Calculated properties

compound  symmetry  method  remark  mean distance from the Zn site to its 6 nearest neighbours [Å]
Pb₄ZnS₄Se  No. 8  PBEsol  -  2.872
SnZn4SSe4  C2/m  PBEsol  -  2.652
AgZn₂GaO₄  No. 10  PBEsol  -  2.209
Zn₄SSe₂Te  No. 12  PBEsol  -  2.669
ZnMnSeTe  No. 6  PBEsol  -  2.754
ZnHfTa₂O₈  No. 3  PBE  -  2.173
Zn₄SeSTe₂  No. 10  PBEsol  -  2.710
ZnNiO2  C2/m  PBEsol  not the ground state  2.124